First-principles data

Compound; Symmetry; System; experimental value; Theory; Result
NaCu3Se2; P-3m1; -; -; DFT-PBEsol; lowest optical phonon at the zone centre (negative if imaginary) 33.73 cm⁻¹
Y3CuPd2In3; P-6; -; -; PET-MAD-S 1.6 (machine-learned potential); "shear modulus (Hill average) 33.45 GPa; Young's modulus (Hill average) 87.91 GPa; highest zone-centre vibration of the computed cell 167.2 cm⁻¹; energy of mixing from YCuIn and YPdIn in the P-62m structure 5.732 meV/atom; Poisson's ratio (Hill average) 0.314; longitudinal speed of sound in a polycrystal 4.034 km/s"
ordered Sc0.75In0.25N; Cmmm; ε_biax = +3% in the (001) plane; -; PET-MAD-S 1.6 (machine-learned potential); volume 12.2 Å³/atom
Al7P5Sb2; R3m; -; -; HISS; mean electron effective mass 0.32 m_e
ordered Hf0.5Zr0.5Au; Pmmm; -; -; DFT (r2SCAN); formation energy -0.49 eV/atom
ZnCdHg2Te4; P-42m; -; -; PET-OMAD-S+D3(BJ) (machine-learned potential); "mean lattice thermal conductivity at 300 K 0.703 W/(m K); lattice thermal conductivity across the c axis at 300 K 0.763 W/(m K); lattice thermal conductivity along the c axis at 300 K 0.583 W/(m K); mean lattice thermal conductivity at 300 K with a single isotope of each element 0.704 W/(m K)"
cubic BP; -; -; a = 4.538 Å, density 2.9 g/cm³ (cubic, 298 K); DFT (r2SCAN); "lattice constant a 4.537 Å; density 2.973 g/cm³; mean distance to the nearest neighbour 1.964 Å; shortest distance from B to its first shell of neighbours 1.964 Å; longest distance from B to its first shell of neighbours 1.964 Å"
Ga2AlB2P5; R3m; lattice fixed to that of Ga2AlB2As5; -; DFT-PBEsol; calculated band gap 0.64 eV
MoRh6Ga; P4/mmm; -; -; PET-OMAD-S (machine-learned potential); volume 13.7 Å³/atom
ordered Sn0.5Ge0.5; Pmma; -; -; r²SCAN+SOC; density of states within about 0.2 eV of the Fermi level 0.062 states/eV per atom
RhPt3; P4/mmm; -; -; DFT-PBEsol; resistivity times mean free path, ρλ (along c) 4.114 10⁻¹⁶ Ω m²
TaW3Mo4; Pmmm; ε_biax = -1.5% in the (100) plane; -; DFT (r2SCAN); "longest distance from W to its first shell of neighbours 2.738 Å; strain normal to the (100) plane 0.969 %"